{"formula": "Ni2 O4 Si1", "sg": "Fd-3m", "case": "Se incorporated on the Ni sublattice, 1 of 8 replaced", "xc": "DFT-PBEsol", "substitution energy [eV]": 3.64}
{"formula": "WC-type ZrTe", "case": "Cl incorporated on the Te sublattice, 1 of 18 replaced", "xc": "DFT-PBEsol", "substitution energy [eV]": 0.75}